DFT results

* CH2CH2I adsorbed on Rh(111) already carrying 6.0 Cl adatoms per square nanometre, cell cross-section 1.01 nm^2: rev-vdW-DF2 shortest bond from adsorbate C to surface Rh 2.12 Å, shortest bond from adsorbate I to surface Rh 2.66 Å, longest C-H bond length within the adsorbate 1.10 Å, C-C bond length within the adsorbate 1.50 Å, C-I bond length within the adsorbate 2.19 Å